Formula & Symmetry & System & Theory & Total spin moment ms of the cell [μ_B] \\
\hline
cubic Sn₁₂SrNa₁₀ & I4̄3m & neutral sodium antisite on the tin site, 46 atoms/cell & DD-PBE0 & 1 \\